Task: estimate the DD-PBE0 on HSE06 geometries result for Ca on Hf's site next to Ti on Hf's site in monoclinic HfO2 [P21/c] (charge -1, spin 1/2, about C1 symmetry) (remark: this charge is never the stable one).
Answer: total calcium spin population 0.01 electrons, total hafnium spin population -0.02 electrons, total oxygen spin population 1.04 electrons and total titanium spin population -0.02 electrons

Q: What does r2SCAN+rVV10 give for a 6-atom Re cluster on monolayer 1T-PtSe2 (remark: this method missed its lab check; reactions weren't searched for, so a lower one may exist)?
A: The energy of a surface-bond-breaking form relative to the ground-state intact form is -8.36 eV.

Task: estimate the rev-vdW-DF2 result for OH adsorbed on Mo(110) precovered with 5.3 I per nm² (1.12 nm² cell) (remark: this method missed its lab check on clean surfaces; the layer rearranges into a higher form than its reference, and a lower one may exist).
Answer: ΔE$_f$ [H$_2$O(g)/H$_2$(g) reference] -0.98 eV and change in E$_{ads}$ with respect to the pristine surface (positive = less strongly bound) 0.43 eV

Q: What does rev-vdW-DF2 give for RuCl4* on RuAl(100) (Al-terminated) with 22.3 Ru per nm² pre-adsorbed (A = 1.07 nm²) (remark: the surface itself rearranges; the program warned about an electronic state; the layer rearranges into a lower form than its reference; it may split as it lands; the layer has a lower arrangement that the search missed; the layer is metastable)?
A: The shortest bond between an Ru atom of the adsorbate and an Ru atom of the surface is 2.59 angstrom, the minimum adsorbate–surface Cl–Ru distance is 2.34 angstrom and the d$_{max}$(Ru-Cl) within the adsorbate is 2.45 angstrom.